Compound, System, Method, Surface energy [J/m²]
FeB-type titanium monoboride, "(0 0 1) slab, 6.8 Å slab", PET-OMat-S (machine-learned potential), 2.93